DFT results

Formula & Symmetry & System & Method & Remark & Result \\
\hline
amorphous Co75Y20W5 & - & - & r²SCAN & a learned potential made the glass; the density missed its lab check & mean coordination by solid-angle shells 12.085; mean bond length by solid-angle shells 2.735 Å \\
C18H16Br2N4 & P21/c & - & r2SCAN+rVV10 shifted to the HSE06 gap & - & theoretical maximum power conversion efficiency of a 0.5 μm thick solar cell from direct absorption 4.1 % \\
ZnCaBa & Cmcm & - & r2SCAN+rVV10 & - & net spin moment 0.00 μB per atom \\
Zr6IrPd & I4/mmm & 193Ir Mössbauer spectrum & r²SCAN & - & ΔE$_Q$(Ir) -2.28 mm/s; V$_{zz}$ at the Ir nucleus -14.8 ×10²¹ V/m²; EFG asymmetry (Ir) 0.00 \\
Hg$_2$PbTl$_2$Se$_4$ & C2/m & - & r2SCAN+rVV10 & - & V$_{zz}$ at the Hg nucleus 21.9 ×10²¹ V/m²; EFG asymmetry (Hg) 0.55 \\
baddeleyite-type NbON & P21/c & Co on Nb's site, in equilibrium with the phases into which the crystal would decompose & r2SCAN with HSE06 band edges & further charges may be stable & formation energy with the Fermi level at midgap 5.69 eV \\
InPtTb & P$\bar{6}$2m & - & r²SCAN & - & V$_{zz}$ at the In nucleus 3.04 ×10²¹ V/m² \\
Y$_5$Ge$_3$/AlGaN$_2$(000$\bar{1}$) interface & - & - & r2SCAN with HSE06 band edges & this method failed its lab check & n-type Schottky barrier 2.53 eV; p-type Schottky barrier 1.65 eV \\
Mn(CO3)(O2) & P1 & - & r2SCAN+U+rVV10 & - & Mn 3d orbital occupancy per atom 5.1; centre of gravity of the occupied Mn 3d states with respect to the top of the valence band -2.88 eV; C 2p orbital occupancy per atom 1.4; centre of gravity of the occupied C 2p states with respect to the top of the valence band -7.01 eV; O 2p orbital occupancy per atom 4.4; centre of gravity of the occupied O 2p states with respect to the top of the valence band -4.87 eV \\
Pt$_6$RhBa$_3$B$_2$ & R$\bar{3}$m & - & r²SCAN & - & B quadrupolar coupling magnitude 0.131 MHz; highest B NQR frequency 0.065 MHz \\
Mn3Rh5 & Amm2 & - & r2SCAN + SOC & - & magnetic anisotropy energy density 0.27 MJ/m³; E$_{MAE}$ 0.062 meV per magnetic atom; magnetic anisotropy field H$_K$ 1.9 T \\
AuRbTe$_2$ & P4/mbm & - & r2SCAN+rVV10 shifted to the HSE06 gap & - & direct contribution to the absorption coefficient at 589 nm 31 per μm \\